First-principles data

- TaSi2 (P6222), interstitial P (P_i), most stable site, P next to 4 Si and 4 Ta: DFT-r2SCAN vibrational energy ħω of P in the fixed host (lowest of three modes) 42 meV, vibrational energy ħω of P in the fixed host (middle of three modes) 47 meV, vibrational energy ħω of P in the fixed host (highest of three modes) 49 meV
- alpha-Al2O3 (R-3c), Pd incorporated on the Al sublattice (Pd_Al), charge 0, spin 1/2, about C1 symmetry, nucleus: Pd with 6 O at 1.98 to 2.14 Å, part of the defect and with the most spin: DD-PBE0 on HSE06 geometries (remark: transition-metal guests' couplings missed their lab check; the orbital term is left out, and may be large) axial ¹⁰⁵Pd hyperfine coupling b (A∥ = a + 2b) -40.3 MHz
- amorphous In-Zn oxide (In:Zn = 5:1), O atom (bonded to 3 In; 3.18 Å from the defect) at interstitial H (charge +1; as a hydroxyl; nearest metals In at 2.5 Å, In at 2.6 Å, In at 2.7 Å, In at 2.8 Å and In at 3.2 Å): DFT-r2SCAN (remark: not checked against measurements; a learned potential made the glass; without the cell's charged background, about 0.2 eV higher per unit of positive charge; with the core hole its sign may differ) initial-state O 1s binding-energy shift (relative to its element's mean in the defect-free film) 0.32 eV, initial-state O 1s binding-energy shift (relative to the same atom without the defect) 0.08 eV
- monoclinic P21/c HfO2 with 6.25% cation-site Mg doping and 3.12% of O sites vacant for charge compensation, clamped to the polar phase's (001) plane at -2% biaxial strain, in its own lowest orientation, one quasi-random Hf30Mg2O62 cell: DFT-r2SCAN (remark: not checked against measurements) mean static permittivity (at fixed strain) 16.2, static permittivity normal to the film (at fixed strain, with its long axis along the film's normal and its twofold axis in the film's plane) 14.5, mean optical permittivity 4.44, lowest principal static permittivity (at fixed strain) 14.2, middle principal static permittivity (at fixed strain) 17.0, highest principal static permittivity (at fixed strain) 17.2
- pristine Ir(111), W atom (in C5O5W; bonded to 5 C, and to 3 Ir of the surface) of the adsorbed product of the step W(CO)6 → W(CO)5* + CO*, coverage 0.98 per nm²: PBEsol ΔSCF on r2SCAN+rVV10 geometries (remark: its lab check passed, but had no case like this; its calibration, in a metal, may not carry over; the product may have lower forms; less sure for a transition metal in a compound) core-level W 4f7/2 binding energy (from the Fermi level, calibrated to one measured line) 30.95 eV
- wurtzite GaN (P63mc), interstitial Ta, net spin 1 μB at charge +2 and 0 μB at charge +1, in a metastable form at charge +1: DFT-r2SCAN (remark: the same atoms are lower as another defect; one charge would lose its carrier to a band; this method missed its lab check) transition level above valence band (+2/+1) 2.57 eV, transition level below conduction band (+2/+1) -0.21 eV
- CH3OH(ads) → CH3O(ads) + H(ads) on Mo(110) at a C6H6 precoverage of 1.7 nm⁻², 1.75 nm² cell: harmonic transition-state theory on rev-vdW-DF2 (remark: this method missed its lab check on clean surfaces' barriers) log10 of the forward rate constant in s⁻¹ (200 °C) 11.2, log10 of the forward rate constant in s⁻¹ (300 °C) 11.4, log10 of the forward rate constant in s⁻¹ (400 °C) 11.6, log10 of the backward rate constant in s⁻¹ (300 °C, per site at unit coverages) -2.3
- cubic Sc2O3 (Ia-3), interstitial Ru (Ru_i): DFT-HSE06 (remark: this charge state isn't settled) distance from the Ru atom to its nearest neighbour, O (charge +5) 1.93 Å, distance from the Ru atom to its nearest neighbour, O (charge +4) 1.94 Å, distance from the Ru atom to its nearest neighbour, O (charge +3) 2.04 Å, distance from the Ru atom to its nearest neighbour, O (charge +2) 2.09 Å, distance from the Ru atom to its nearest neighbour, O (charge +1) 2.12 Å, distance from the Ru atom to its nearest neighbour, O (charge 0) 2.11 Å
- the aqueous cleavage of the Al-N bond of Al(OH)2(H2O)-NHAl(OH)2(H2O) (a cluster model of AlN) by H2PO4⁻, 3 further explicit waters, etchant at 1 mol/L, a path on which the metal first binds the new group: ωB97M-V/SMD//B3LYP-D4 (remark: this method missed its lab check; includes the metal's uptake of water; the metal may hold too few waters; forms with a further bridge, which can be much lower, were left out) Gibbs energy of the first transition state relative to the separated reactants (Al-O forms, 25 °C) -2.6 kJ/mol, Gibbs energy of the product complex relative to the separated reactants (25 °C) -88.2 kJ/mol
- bare monoclinic HfO2(-111), C atom (in C3H7O; bonded to H, O and 2 C) of the adsorbed product of the step Ti(OiPr)4 → Ti(OiPr)3* + OiPr*, coverage 0.76 per nm²: r2SCAN on r2SCAN+rVV10 geometries (remark: the product may have lower forms) Bader charge of C (ground state) 0.69 e, Bader charge of C (with the core hole, counting its charge) -0.48 e, adsorbate's gain of Bader electrons with the core hole (which overstates the charge transfer) 0.17
- clean TiN(100) slab, I atom (in I3Si; bonded to Si, and to Ti of the surface; one of 2 alike) of reacted SiI4 (split into I3Si (on Ti) and I (on Ti)), coverage 0.86 per nm²: PBEsol ΔSCF on r2SCAN+rVV10 geometries (remark: not checked against measurements; other products may be lower) core-level I 3d5/2 binding-energy shift (relative to I bonded to Si in gaseous SiI4, after adding the adsorbate-free surface's work function) -3.43 eV
- pristine Re(0001), ordered monolayer of the phosphonic acid C12H27O3P (R-PO(OH)2 → RPO3H* + ½ H2, R = dodecyl): rev-vdW-DF2 (remark: not checked against measurements; a small difference, which magnifies errors) reaction energy per added molecule (on going from 3.81 to 4.36 per nm², negative if favourable) -3.8 eV, reaction energy per added molecule (on going from 4.36 to 5.08 per nm², negative if favourable) -3.0 eV